Compound & Case & Method & Remark & Adsorption energy prior to reaction (negative values indicate binding) [eV] & E_rxn (non-interacting reactants to non-interacting products) [eV] & Reaction energy from separated reactants to separated products at the most favorable site found [eV] & Reaction energy from isolated reactants to adsorbed products (before desorption) [eV] & Gaseous product desorption energy [eV] \\
\hline
α-cristobalite SiO2(101) functionalized with 4.9 NH2 groups per square nanometer & reaction N-H* + GaMe3 → N-GaMe2* + CH4 (first ligand exchange), periodic cell with a 1.63 nm² cross section & rev-vdW-DF2//r2SCAN+rVV10 & not checked against measurements; the surface is metastable, as it has a lower form & -0.99 & -1.05 & -1.27 & -1.26 & 0.21 \\